Cl/NiSi(010) (coverage 0.9 atoms nm⁻², clean starting surface, Pnma cell with b shortest), 1.13 nm² supercell
functional: rev-vdW-DF2//r²SCAN+rVV10
remark: the starting surface has a lower form
φ: 5.04 eV
work function change relative to the unmodified surface: 0.17 eV

Ga1 In1 O4 Zn1 (space group P2/m), native O interstitial neighboring substitutional Si on the Ga site (Oᵢ–Si(Ga)), Ga and Zn ordered in rows, charge 0, spin 1/2, about C1 symmetry, nucleus: In with 6 O at 2.14 to 2.26 Å, 3.59 Å from the atom with the most spin
functional: DD-PBE0 on HSE06 geometries
remark: this charge is never the stable one; the isotropic part lacks core polarization
isotropic hyperfine coupling constant a_iso for ¹¹⁵In: 2.18 MHz
anisotropic ¹¹⁵In hyperfine interaction constant b (A∥ = a + 2b): 0.37 MHz